Simulation summary

polar orthorhombic hafnium dioxide in Pca2₁, #29 by HISS => calculated VBM–CBM gap 6.96 eV; vs expt.: HfO2 (monoclinic, P21/c): band gap 5.7 eV
HfSSe, neutral vacancy on the hafnium sublattice (next to 2 S and 4 Se) in a sheet, 36-atom cell, from the pure elements by r2SCAN => formation energy 7.25 eV
Al₄NiRh₂ in R-3m, #166, (0001)-oriented surface, 6.7 Å film by HISS (remark: doubtful) => workfunction 4.17 eV
PtS₆Sn₂ in C2/m, #12, two-dimensional structure, 1 layer by r2SCAN+D3(BJ) => average electron effective mass 0.75 m₀
Mo₅Ta₂ in R-3m, #166 by PBEsol => formation energy per atom -0.15 eV/atom
Al₄Ge₂La₃ in C2/m, #12, (010)-oriented surface, 6.5 Å film by PBEsol => DOS within ~0.2 eV of EF 0.730 states/eV per atom
AgAu₈, (110)-cut slab, about 12 Å thick ({100} on the underlying cubic axes) by PBEsol => unit-cell parameter a 4.093 Å, unit-cell parameter b 12.21 Å, average nearest-neighbor distance 2.858 Å, distance between the outermost atomic planes 10.13 Å
PtS₄Ti in P-3m1, #164, neutral vacancy on the sulfur sublattice (site 1 of 4), 36-atom cell, from the pure elements by r2SCAN+rVV10 => formation energy 2.43 eV
ZrSb in Cmcm by PBEsol => DOS within ~0.4 eV of EF 0.641 states/eV per atom
Al₂BaIn₂SrTe₈ in P422, #89 by WC (remark: doubtful: it includes the strain energy of another functional's geometry) => energy of mixing ΔE_mix (reference states: BaInAlTe₄ and SrInAlTe₄, both in space group P4/nbm) 0.500 meV atom⁻¹
1T-hafnium(IV) telluride, gallium substitutional on hafnium, 1 in 9 by HSE06 (remark: doubtful: it includes the strain energy of another functional's geometry) => ΔE_sub 3.18 eV
Hf₅Zn₃ in P4/mmm, #123, (110)-oriented surface, 6.8 Å film by r2SCAN => average nearest-neighbor distance 2.806 Å, extent of the slab's atomic coordinates along the surface normal 4.842 Å, minimum distance between any two atoms 2.742 Å